Simulation summary

Crystal & Symmetry & Functional & Atomic volume [Å^3/atom] \\
\hline
BeMg$_3$S$_2$Se$_2$ & R3m & PET-MAD-S 1.6+D3(BJ) (machine-learned potential) & 21.9 \\
bismuth gallium chloride BiGaCl$_6$ & R$\bar{3}$ & r2SCAN meta-GGA & 25.0 \\